When K3HF2 [Immm, no. 71] is calculated with r2SCAN, the K–F nearest-neighbor distance is 2.65 Å and the K–H nearest-neighbor distance is 2.70 Å.

When Sc3CoAl [C2/m] is calculated with r2SCAN, the Co–Al nearest-neighbor distance is 2.55 Å and the Sc–Co nearest-neighbor distance is 2.59 Å.

When SrBaSi4 [Pnma, no. 62] is calculated with r2SCAN, the closest Si–Si contact distance is 2.39 Å, the Sr–Si nearest-neighbor distance is 3.30 Å and the Ba–Si nearest-neighbor distance is 3.34 Å.

We ran r2SCAN on Hf4GaSiC2 [P-6m2] and found that its Hf–C nearest-neighbor distance is 2.26 Å, its Hf–Si nearest-neighbor distance is 2.81 Å and its Hf–Ga nearest-neighbor distance is 2.92 Å.

We ran r2SCAN on Ba3ZnGa4 [Pmmn] and found that its Zn–Ga nearest-neighbor distance is 2.59 Å and its Ba–Zn nearest-neighbor distance is 3.26 Å.

When NiPtGe2 [Pmc21] is calculated with r2SCAN, the Ni–Ge nearest-neighbor distance is 2.38 Å and the Pt–Ge nearest-neighbor distance is 2.44 Å.

When Ni2CaAs2 [P4/nmm, no. 129] is calculated with r2SCAN, the Ni–As nearest-neighbor distance is 2.35 Å and the Ca–As nearest-neighbor distance is 3.12 Å.

When Zn2Pt9Pd [P4/mmm, no. 123] is calculated with r2SCAN, the Pt–Zn nearest-neighbor distance is 2.73 Å, the closest Pt–Pt contact distance is 2.74 Å and the Pd–Pt nearest-neighbor distance is 2.77 Å.

We ran r2SCAN+U+rVV10 on MnOCl3 [P42/mnm, no. 136] and found that its Mn–O nearest-neighbor distance is 1.81 Å and its Mn–Cl nearest-neighbor distance is 2.19 Å.

When Zr3HfSi4 [Pm, no. 6] is calculated with r2SCAN, the closest Si–Si contact distance is 2.46 Å, the Hf–Si nearest-neighbor distance is 2.72 Å and the Zr–Si nearest-neighbor distance is 2.72 Å.

When Ca2Mg3In5 [Ibam] is calculated with r2SCAN, the Mg–In nearest-neighbor distance is 2.75 Å and the Ca–In nearest-neighbor distance is 3.43 Å.

When Tl2RbCsTe2 [P-3m1, no. 164] is calculated with r2SCAN+rVV10, the Tl–Te nearest-neighbor distance is 3.33 Å, the Rb–Tl nearest-neighbor distance is 3.74 Å and the Cs–Rb nearest-neighbor distance is 3.93 Å.

When YSr2TlBr8 [P2/m, no. 10] is calculated with r2SCAN+rVV10, the Y–Br nearest-neighbor distance is 2.78 Å, the Sr–Br nearest-neighbor distance is 2.98 Å and the Tl–Br nearest-neighbor distance is 3.14 Å.

We ran r2SCAN+rVV10 on C18H20CuN6O10 [P-1, no. 2] and found that its O–H nearest-neighbor distance is 1.06 Å, its C–H nearest-neighbor distance is 1.08 Å, its C–O nearest-neighbor distance is 1.22 Å, its C–N nearest-neighbor distance is 1.32 Å and its Cu–O nearest-neighbor distance is 1.94 Å.

We ran r2SCAN on Ag3ClF5 [C2/m, no. 12] and found that its Ag–F nearest-neighbor distance is 2.02 Å and its Ag–Cl nearest-neighbor distance is 2.39 Å.

We ran r2SCAN on ErMn12 [I-4m2] and found that its closest Mn–Mn contact distance is 2.51 Å and its Er–Mn nearest-neighbor distance is 3.11 Å.

We ran r2SCAN on AlPd3Mn2 [P2/m, no. 10] and found that its Pd–Al nearest-neighbor distance is 2.60 Å and its Mn–Pd nearest-neighbor distance is 2.67 Å.

When PuUNa2N4 [P2/m, no. 10] is calculated with r2SCAN, the U–N nearest-neighbor distance is 2.17 Å, the Pu–N nearest-neighbor distance is 2.31 Å and the Na–N nearest-neighbor distance is 2.60 Å.

We ran r2SCAN+rVV10 on MgCuNa2Br5 [Cmc21, no. 36] and found that its Cu–Br nearest-neighbor distance is 2.36 Å, its Mg–Br nearest-neighbor distance is 2.62 Å and its Na–Br nearest-neighbor distance is 2.94 Å.

We ran r2SCAN on PdSbO4 [Cmmm, no. 65] and found that its Sb–O nearest-neighbor distance is 1.97 Å and its Pd–O nearest-neighbor distance is 2.05 Å.

When Ba3IrIn [P21/c] is calculated with r2SCAN, the closest Ir–Ir contact distance is 2.51 Å, the Ir–In nearest-neighbor distance is 2.74 Å, the Ba–Ir nearest-neighbor distance is 2.90 Å and the Ba–In nearest-neighbor distance is 3.55 Å.

When ZnNiGeO4 [P4122] is calculated with r2SCAN+U, the Ge–O nearest-neighbor distance is 1.86 Å, the Zn–O nearest-neighbor distance is 1.95 Å and the Ni–O nearest-neighbor distance is 2.03 Å.

We ran r2SCAN on Bi3Ni3TaMg2 [Cc, no. 9] and found that its Ta–Ni nearest-neighbor distance is 2.49 Å, its Ni–Bi nearest-neighbor distance is 2.62 Å and its Mg–Ni nearest-neighbor distance is 2.69 Å.

When BaPdO3 [P63mc] is calculated with r2SCAN, the Pd–O nearest-neighbor distance is 2.01 Å and the Ba–O nearest-neighbor distance is 2.79 Å.

When HfPaNa2Se4 [P2/m, no. 10] is calculated with r2SCAN, the Hf–Se nearest-neighbor distance is 2.75 Å, the Pa–Se nearest-neighbor distance is 2.87 Å and the Na–Se nearest-neighbor distance is 2.90 Å.

When ScGd3O [Pm-3m, no. 221] is calculated with r2SCAN, the Gd–O nearest-neighbor distance is 2.46 Å and the Gd–Sc nearest-neighbor distance is 3.48 Å.

We ran r2SCAN+rVV10 on RuLa6Te5 [C2/m, no. 12] and found that its La–Ru nearest-neighbor distance is 2.88 Å and its La–Te nearest-neighbor distance is 3.23 Å.

When Y2CN3Cl [Cmmm, no. 65] is calculated with r2SCAN, the C–N nearest-neighbor distance is 1.22 Å, the Y–N nearest-neighbor distance is 2.19 Å and the Y–Cl nearest-neighbor distance is 3.13 Å.

When In4Sr5 [C2/m, no. 12] is calculated with r2SCAN, the closest In–In contact distance is 2.90 Å and the Sr–In nearest-neighbor distance is 3.48 Å.

When Ti7S12 [P-1, no. 2] is calculated with r2SCAN, the Ti–S nearest-neighbor distance is 2.35 Å.

We ran r2SCAN on Al4Ir5Nb [P4/mmm, no. 123] and found that its Ir–Al nearest-neighbor distance is 2.56 Å and its Nb–Ir nearest-neighbor distance is 2.83 Å.

We ran r2SCAN on Mo5Cr [Cmmm] and found that its Mo–Cr nearest-neighbor distance is 2.67 Å and its closest Mo–Mo contact distance is 2.67 Å.